DFT results

formula  system  theory  remark  result
α-Al2O3(0001) bearing 15.3 bridging OH per nm² (hydroxylated)  reaction O-H* + Mg(EtCp)2 → O-Mg(EtCp)* + EtCpH (first ligand exchange), 1.37 nm² surface cell  HSE06-D3(BJ)//r²SCAN+rVV10  -  computed gap of the thin slab with its surface states (before the step) 5.60 eV; highest occupied level of the slab (before the step, relative to vacuum) -6.36 eV; lowest unoccupied level of the slab (before the step, relative to vacuum) -0.76 eV; computed gap of the thin slab with its surface states (after the step, with any gaseous product gone) 4.39 eV; highest occupied level of the slab (after the step, with any gaseous product gone, relative to vacuum) -5.60 eV; lowest unoccupied level of the slab (after the step, with any gaseous product gone, relative to vacuum) -1.21 eV
silicon (100) surface in the 2×1 reconstruction with one hydrogen atom at each end of every dimer  etch step (*Si)2(*SiH)Si• + Cl2(g) → (*Si)2(*SiH)SiCl + Cl(g) (the dangling bond taking Cl from Cl2), 1.18 nm² supercell  HSE06-D3(BJ)//r²SCAN+rVV10  its electronic state is in doubt; its k-points omit Γ, so the gap may be too wide  computed gap of the thin slab with its surface states (at the transition state) 0.66 eV
(100) surface of Si0.5Ge0.5 in the 2×1 reconstruction with one Cl at each end of every dimer  etch step (*Ge)(*Si)GeCl2 + HCl(g) → (*Ge)GeCl3 + *SiH (HCl breaking the Ge-Si back bond; once the site has reacted with 1 HCl), reactive Ge, pre-reaction bond lengths Cl 2.17, Cl 2.18, Si 2.41, Ge 2.45 Å, 2.41 Å bond broken, 1.22 nm² supercell  HSE06-D3(BJ)//r²SCAN+rVV10  includes the strain of a crowded layer; its k-points omit Γ, so the gap may be too wide; one random arrangement of the alloy  computed gap of the thin slab with its surface states (before the step) 1.94 eV; highest occupied level of the slab (before the step, relative to vacuum) -6.60 eV; lowest unoccupied level of the slab (before the step, relative to vacuum) -4.67 eV; computed gap of the thin slab with its surface states (at the transition state) 1.13 eV; computed gap of the thin slab with its surface states (with the products adsorbed) 2.08 eV
amorphous InGaZnO4 with 6.9 × 10¹⁴ OH groups/cm²  reaction O-H* + SiH2Cl2 → O-SiH2Cl* + HCl (first ligand exchange), 1.16 nm² surface cell  HSE06-D3(BJ)//r²SCAN+rVV10  one patch of a glass that a learned potential made  computed gap of the thin slab with its surface states (before the step) 3.01 eV; highest occupied level of the slab (before the step, relative to vacuum) -6.69 eV; lowest unoccupied level of the slab (before the step, relative to vacuum) -3.68 eV; computed gap of the thin slab with its surface states (after the step, with any gaseous product gone) 2.95 eV; highest occupied level of the slab (after the step, with any gaseous product gone, relative to vacuum) -6.75 eV; lowest unoccupied level of the slab (after the step, with any gaseous product gone, relative to vacuum) -3.80 eV